| formula | symmetry | case | functional | remark | result |
|---|---|---|---|---|---|
| F6 K2 Zr1 | C2/c | (010) facet, 11.4 Å thick film | DFT (PBEsol) | - | ionization potential (IP) 7.14 eV |
| Al3 Ge1 Pd3 Pt1 | R3 | neutral O interstitial defect ($\mathrm{O_{i}}$), vs. pure elements, 32 atoms/cell | TM | doubtful: it includes the strain energy of another functional's geometry | ΔE$_{f}$ -1.06 eV |